Computed values

R8 Si (space group R-3); DFT-PBEsol; lattice constant a 9.363 Å; unit-cell edge length c 5.604 Å
ordered Al0.75Ga0.25P (space group P-43m), Ge incorporated on the Ga sublattice, 1 in 4; DFT-PBE; lattice constant a 5.509 Å; average distance from the dopant site to its 4 nearest neighbors 2.420 Å; relative change in mean atomic volume 0.131 %
ceria (CeO2) (space group Fm-3m), La incorporated on the Ce sublattice, 25% La; DFT-PBEsol; lattice constant a 5.461 Å; average distance from the dopant site to its 8 nearest neighbors 2.428 Å; relative change in mean atomic volume 3.577 %
Mg, (10-11) film, about 11 Å thick; DFT-PBE; lattice constant a 3.184 Å; unit cell dimension b 15.77 Å; nearest-neighbor distance averaged over all atoms 3.141 Å; out-of-plane distance between the outermost atoms 9.175 Å